First-principles data

The etch step (*Si)(*SiH)2SiH + HBr(g) → (*SiH)2SiHBr + *SiH (HBr breaking the Si-Si back bond) on Si(110), with one H on each top Si atom (1.25 nm² cell) was studied in HSE06-D3(BJ)//r2SCAN+rVV10 with a CCSD(T) cluster correction (remark: not checked against measurements), where its adsorption energy ΔE$_{ads}$ of the unreacted species (more negative = more strongly bound) equals -0.15 eV and its product energy relative to the separated reactants equals -0.42 eV.
Within r2SCAN+rVV10, the reaction O-SiHMe2* + H → O-SiHMe(CH2)* + H2 (hydrogen abstraction by a radical; following O-H* + SiH2Me2 → O-SiHMe2* + H2; the grafted Si is bonded to one O of the surface) on (101)-oriented alpha-cristobalite SiO$_2$ with a silanol number of 4.9 OH/nm2 (all single silanols) (1.63 nm² cell) (remark: not checked against measurements; no other adsorption site was searched) is found to have a binding energy of the reactant to the surface (negative if bound) of -0.08 eV.